First-principles data

r²SCAN+rVV10 predicts that Mn3FeTe4 (space group I-42m, No. 121) (remark: the magnetic order is undecided) has a maximum local magnetic moment of 4.32 Bohr magnetons, a magnetisation μ0M of 0.05 T and a min(E_non-FM) − EFM of -134 meV per magnetic atom.

HSE06 predicts that Cu3O4 (space group P21/c) has a maximum local magnetic moment of 0.46 Bohr magnetons and a magnetisation μ0M of 0.16 T.